Simulation summary

MnCuCo4Sn2 (space group P4/mmm) | HSE06 hybrid DFT (remark: doubtful: the cell isn't fully relaxed) | calculated energy gap 0.00 eV
C20H16Br2 (space group P-1), +0.75% biaxial strain in the (001) plane | HISS | calculated energy gap 4.57 eV